## CH3OH(ads) → CH3(ads) + OH(ads) on Cp-precovered Ir(211) (1.6 (Cp) per nm²), surface cell area 1.82 nm²
harmonic transition-state theory on optB88-vdW//rev-vdW-DF2 results
remark: the same calculation in rev-vdW-DF2 missed its lab check on clean surfaces' barriers
log10 of the forward rate constant in s⁻¹ (200 °C): -2.2
log10 of the forward rate constant in s⁻¹ (300 °C): 0.5
log10 of the forward rate constant in s⁻¹ (400 °C): 2.3
log10 of the backward rate constant in s⁻¹ (300 °C, per site at unit coverages): -9.1
log10 of the reaction probability per collision from the gas (300 °C, if the layer doesn't block it): -9.2

## 2H-aluminum nitride, O_N–Be_Al complex, charge 0, Cs symmetry, atom: the defect's O, with 3 Al as neighbours
DFT-r2SCAN results
single-atom (Einstein) wavenumber (stiffest axis, with all other atoms held): 581 cm-1
single-atom (Einstein) wavenumber (middle axis, with all other atoms held): 560 cm-1
single-atom (Einstein) wavenumber (softest axis, with all other atoms held): 366 cm-1